First-principles data

AlB2-type scandium diboride (P6/mmm, no. 191), P substituting for B, on 1 of 16 sublattice sites by SOGGA11 => substitution energy -0.30 eV
V-Ag-Ga compound VAgGa (P4/nmm, no. 129), Ta substituting for vanadium, on 1 of 8 sublattice sites by r²SCAN => substitution energy 0.48 eV
Sb$_2$Se$_2$Te (R3m, no. 160), Ge substituting for Sb (next to 6 Se), on 1 of 14 sublattice sites by r²SCAN+D3(BJ) => substitution energy 0.52 eV
Ga$_5$Al$_3$PAs$_7$ (P1, no. 1), Se substituting for As (site 6 of 7), on 1 of 14 sublattice sites by GGA-PBEsol (remark: doubtful) => substitution energy 0.31 eV
Ta$_2$N (tantalum heminitride) (P$\bar{3}$1m, no. 162), Se substituting for N (site 2 of 2), on 1 of 9 sublattice sites by r²SCAN => substitution energy 5.52 eV
AgBO2 (C2/m), Zn substituting for B, 1 in 8 by GGA-PBEsol => substitution energy 4.60 eV
wurtzite aluminium nitride, Cl substituting for N, on 1 of 36 sublattice sites by r²SCAN => substitution energy 8.57 eV
LaRuSi$_2$ (lanthanum ruthenium silicide) (P2$_1$/m, no. 11), Pd substituting for Ru, on 1 of 8 sublattice sites by HSE => substitution energy -0.05 eV
Ba$_2$Bi$_2$O$_7$ (barium bismuth oxide) (Imma, no. 74), Ge substituting for Bi (site 1 of 2), on 1 of 8 sublattice sites by PET-MAD-S 1.6 (machine-learned potential) => substitution energy -0.39 eV
InGa4Al3As8 (Pm), Be substituting for Al (site 1 of 3), 1 in 6 by r²SCAN => substitution energy 1.22 eV
pyrite-type ruthenium oxide, Hf substituting for Ru, on 1 of 8 sublattice sites by BEEF-vdW (remark: doubtful: it includes the strain energy of another functional's geometry) => substitution energy -6.19 eV
Mn-Co-Pd-Ni compound MnCoPd$_3$Ni$_3$ (P4mm, no. 99), Zn substituting for Ni (next to 2 Co, 2 Mn, 6 Ni and 2 Pd), on 1 of 12 sublattice sites by AM05 (remark: doubtful: it includes the strain energy of another functional's geometry) => substitution energy -0.44 eV
ordered Sn$_{0.3125}$Ge$_{0.375}$Si$_{0.3125}$ (P1, no. 1), Al substituting for Ge (site 5 of 6), on 1 of 12 sublattice sites by GGA-PBEsol => substitution energy 0.12 eV
K2PbHgCl6 (R3), Sr substituting for K (site 2 of 2), 1 in 6 by HSE => substitution energy -1.82 eV
Ta$_4$FeP (tantalum iron phosphide) (P4/mcc, no. 124), W substituting for Ta, on 1 of 16 sublattice sites by LDA (remark: doubtful: it includes the strain energy of another functional's geometry) => substitution energy 0.40 eV
TaWSSe$_3$ (P3m1, no. 156), Bi substituting for W (next to 6 Se), on 1 of 6 sublattice sites by rVV10 => substitution energy 3.65 eV
La-Ir-Sn compound LaIrSn (P31m, no. 157), In substituting for Sn, on 1 of 9 sublattice sites by r²SCAN+SOC (remark: doubtful: it includes the strain energy of another functional's geometry) => substitution energy 0.36 eV
Pt-Al compound Pt$_{11}$Al$_5$ (P2/m, no. 10), Ir substituting for Pt (site 1 of 7), on 1 of 22 sublattice sites by r²SCAN => substitution energy 0.67 eV
cubic antiperovskite rubidium auride oxide, Cd substituting for Au, on 1 of 7 sublattice sites by r²SCAN+D3(BJ)-ATM (remark: doubtful: it includes the strain energy of another functional's geometry) => substitution energy 1.27 eV
L12 Pd$_3$Sn (Pm$\bar{3}$m, no. 221), Zn substituting for Sn, on 1 of 8 sublattice sites by r²SCAN (remark: doubtful) => substitution energy 0.78 eV
Cu2HgSiS2Te2 (C2), Zn substituting for Cu, 1 in 8 by vdW-DF (remark: doubtful: it includes the strain energy of another functional's geometry) => substitution energy -0.09 eV
Nb4IrPd3Si4 (Pm), Ga substituting for Si (site 4 of 4), 1 in 8 by GGA-PBEsol => substitution energy 0.98 eV
6R-tantalum(IV) sulfide (R3m, no. 160), Ce substituting for Ta (site 2 of 2), on 1 of 8 sublattice sites by r²SCAN+D3(BJ) => substitution energy 0.18 eV
Sr-Mg-Sc-Au compound SrMgSc$_2$Au$_4$ (R$\bar{3}$m, no. 166), W substituting for Sc, on 1 of 8 sublattice sites by GGA-PBEsol => substitution energy 3.66 eV
In$_2$Ga$_3$As$_3$Sb$_2$ (Cm, no. 8), Ge substituting for As (site 1 of 3), on 1 of 9 sublattice sites by GGA-PBEsol (remark: doubtful) => substitution energy 0.73 eV
coesite (silicon dioxide), Ir substituting for Si (site 2 of 2), on 1 of 8 sublattice sites by MS-B86bl (remark: doubtful: it includes the strain energy of another functional's geometry) => substitution energy 10.45 eV
ThSi2-type YSi2 (I41/amd), Ge substituting for Si, 1 in 20 by MACE-MPA-0 (machine-learned potential) => substitution energy 0.22 eV
B20 PdGa, Al substituting for Ga, on 1 of 16 sublattice sites by SevenNet-0 (machine-learned potential) => substitution energy -0.56 eV
hexagonal GeSb4Te7 (P-3m1), Mn substituting for Ge, 1 in 4 by MACE-MPA-0 (machine-learned potential) (remark: doubtful: it includes the strain energy of another functional's geometry) => substitution energy 0.03 eV
SnB2O3F2 (P31m), Li substituting for Sn, 1 in 8 by GGA-PBEsol (remark: doubtful: it includes the strain energy of another functional's geometry) => substitution energy 0.03 eV
Hf-Ir-Pt-Ni compound HfIrPtNi (Pmmm, no. 47), Au substituting for Pt, on 1 of 8 sublattice sites by optPBE-vdW (remark: doubtful: it includes the strain energy of another functional's geometry) => substitution energy 0.88 eV
Cd$_6$SeTe$_5$ (P1, no. 1), I substituting for Se, on 1 of 4 sublattice sites by GGA-PBEsol => substitution energy 0.73 eV